First-principles data

We ran PET-MAD-S 1.6 (machine-learned potential) on ordered In0.5Ga0.5N [P3m1, #156] and found that its enthalpy of formation is -0.32 eV atom⁻¹.